Simulation summary

Formula & Case & Method & Remark & Surface excess energy per unit area relative to the parent crystal, averaged over both sides [J/m^2] \\
\hline
vacuum-separated HfO₂ (001) slab containing 4 cation planes and constructed from the tetragonal structure (space group P42/nmc) & Miller indices based on a 3.6 × 3.6 × 5.2 Å unit cell, relaxed in-plane lattice constants, areas taken before relaxation, unpassivated & r2SCAN on r2SCAN+rVV10 geometries & not checked against measurements; the film left that phase as it relaxed, and what it became depends on the search & 0.837 \\